DFT results

- intermetallic CaMg$_2$Zn$_9$ [C2/m], neutral Mg vacancy defect (Vac$_{\mathrm{Mg}}$), 36-atom cell, from the pure elements: r²SCAN defect formation energy 1.35 eV